Crystal	Space group	Theory	Remark	Net magnetic moment [μB per atom]
AgAsSe3	C2	r2SCAN+rVV10	-	0.00
Sn2O4Se	P21/c	r2SCAN+rVV10	-	0.00
Bi2Fe2O5	Ima2	r2SCAN+U+rVV10	-	0.00
Li8NbSe6	R-3	r2SCAN	-	0.07
crednerite (CuMnO2)	-	r2SCAN	-	0.00
CaPdSn	Pnma	r2SCAN	-	0.00
Ni2InRuO6	R3	r2SCAN+U	-	0.10
Mn2Zn3Sb4	Pm	r2SCAN+rVV10	the magnetic order is undecided	0.85
BaCI	P-3m1	SCAN	-	0.00
Zn2HfGeO6	P21/c	r2SCAN+rVV10	-	0.00
Sr3NiO5	I4/mmm	r2SCAN+U	-	0.00
LuMnSiO5	C2/c	r2SCAN	-	0.00
Ag3Ga2P3	P2	r2SCAN+rVV10	-	0.00
CuPt3CrS5	Imm2	r2SCAN+rVV10	-	0.00
pyrochlore Tb2Ru2O7	-	r2SCAN+U	4f moments left out; the magnetic order is undecided	0.00
YRh2Hg	P4/mmm	r2SCAN+rVV10	-	0.00